DFT results

## β-Si3N4 (P63/m), Ti on Si's site next to interstitial H, charge +1
r2SCAN meta-GGA results
Bader charge of one N atom 1.1 Å from the defect center: -1.98 e
Bader charge of one N atom 1.9 Å from the defect center: -2.03 e
Bader charge of one N atom 2.3 Å from the defect center: -2.02 e
Bader charge of one N atom 2.4 Å from the defect center: -2.27 e
average Bader charge of 3 Si atoms 2.5 Å from the defect center: 3.08 e
Bader charge of one N atom 2.8 Å from the defect center (lower value of the 2 types at that distance): -2.31 e